Calculations on Ag2HgGeSe4 (No. 121) with r2SCAN yield a density of 6.28 g/cm³, an energy above competing phases of 8 meV/atom and a cohesive energy of 2.77 eV/atom.
With Boltzmann equation in r²SCAN+rVV10, with Ca's mass set to 87.6, we obtain for Sr2Ca2Sb2O (No. 139) (temperature: 300, mass of: Ca, mass: 87.6) a mean lattice thermal conductivity at 300 K by the Boltzmann equation in r2SCAN, with one element's mass changed of 4.00 W/(m K), a lattice thermal conductivity in its best direction at 300 K by the Boltzmann equation in r2SCAN, with one element's mass changed of 5.12 W/(m K), a lattice thermal conductivity in its worst direction at 300 K by the Boltzmann equation in r2SCAN, with one element's mass changed of 1.77 W/(m K), a ratio of the best direction's lattice thermal conductivity to the worst's at 300 K by the Boltzmann equation in r2SCAN, with one element's mass changed of 2.88, a mean lattice thermal conductivity with one isotope of each element at 300 K by the Boltzmann equation in r2SCAN, with one element's mass changed of 4.07 W/(m K) and a mean width of the phonons, as a share of their frequency, at 300 K by the Boltzmann equation in r2SCAN, with one element's mass changed of 2.05 %.
Calculations on the (010) facet of Ca4Bi6O13 (No. 38) with r²SCAN+rVV10 yield a surface energy of 0.51 J/m2.
Calculations on ZnAlON (No. 26) with HSE06 yield a computed band gap of 3.44 eV.
With r2SCAN, we obtain for Ga3BN4 (No. 8) a density of 5.77 g/cm³, an energy above competing phases of 271 meV/atom and a cohesive energy of 4.80 eV/atom.
With r²SCAN+rVV10, we obtain for CaAg2O4 (No. 88) a net moment of 0.00 μB/atom.
With PBEsol, we obtain for Sr2Ga (No. 62) a shear modulus of 11 GPa and a Young's modulus of 29 GPa.
With phonons at Γ and the response to a field (r²SCAN+rVV10), we obtain for ordered Cs1.5Na0.5S (No. 11) (temperature: 600, bands: hse06, carriers: electrons, doping: 19) a static permittivity, as AMSET was given it of 9.1 and a polar phonon's effective energy of 24 meV.
With r²SCAN with independent particles and HSE06's gap, at long wavelengths, we obtain for RbPbIO6 (No. 182) (gap: HSE06, wavelength: 589, thickness: 500) a long-wave refractive index by independent particles of 1.80 and a long-wave birefringence by independent particles of 0.104.
Calculations on ZrFe3Si2 (No. 12) with r²SCAN, from the Fermi surface yield a mean plasma frequency of 1.70 eV.
With the Bethe-Salpeter equation for an X-ray absorption spectrum (on r²SCAN's bands), we obtain for KNbWO6 (No. 46) (remark: at one of O's 4 sites) a cross-section at the first peak of the O K edge by the Bethe-Salpeter equation of 2.19 Mb.
With Boltzmann equation in the hybrid HSE06, we obtain for Y2FeCrO6 (No. 14) (temperature: 300) a mean width of the phonons, as a share of their frequency, at 300 K by the Boltzmann equation in HSE06 of 2.01 % and a share of the lattice thermal conductivity that is tunnelling between modes at 300 K by the Boltzmann equation in HSE06 of 7.95 %.
With r²SCAN+rVV10, we obtain for Ag3TiTe4 (No. 215) a density of 5.72 g/cm³, an energy above competing phases of 82 meV/atom, a cohesive energy of 3.33 eV/atom and a states at Fermi level of 1.02 per eV per atom.
With r2SCAN, we obtain for Cu2BeSiTe4 (No. 121) a lattice thermal conductivity in its best direction at 300 K by the Boltzmann equation in r2SCAN of 14.44 W/(m K) and a rise in the lattice thermal conductivity in r2SCAN at 300 K with one isotope of each element of 3.6 %.
Calculations on Ag2SiS3 (Cc) with r²SCAN+rVV10 yield a largest acousto-optic figure of merit for longitudinal sound of 89.85 10⁻¹⁵ s³/kg, a largest Brillouin figure n⁷p²/ρv of 1509.1 10⁻⁹ m² s/kg, a change of the mean refractive index with pressure of 33.19 10⁻³ per GPa and a largest stress-optic coefficient of 25 per TPa.
Calculations on Ca3Ga4O9 (No. 35) with DD-RSH-CAM with spin-orbit coupling yield a computed band gap of 6.26 eV.